Computed values

Compound  Symmetry  Functional  Remark  Mixing enthalpy with respect to I4/mmm Rb₂CuAuI₆ and I4/mmm Rb₂CuAuBr₆ [meV/atom]
orthorhombic Rb₂CuAuI₄Br₂  Fmmm  PET-OMat-S (machine-learned potential)  doubtful: the cell and its end members may not have kept one structure  12.63
orthorhombic Rb₂CuAuIBr₅  Fmm2  HSE06  doubtful: the cell and its end members may not have kept one structure  -3.046